We ran PBE+D3(BJ) on a 2D sheet of Bi1 Sb1 Se2 Te1 (remark: doubtful: it includes the strain energy of another functional's geometry) and found that its energy of mixing from BiSbTe3 and BiSbSe3 as such sheets is 20.52 meV/atom.